Calculated properties

Calculations on C20H10N2 (space group P-1) with PET-OMAD-S+D3(BJ) (machine-learned potential) (remark: without LO-TO splitting) yield a highest optical phonon frequency at Γ of 3121 1/cm.
With SevenNet-0 (machine-learned potential), we obtain for TiFeIr6 (space group P-6m2) (remark: not the ground state; without LO-TO splitting) a highest optical phonon frequency at Γ of 240 1/cm.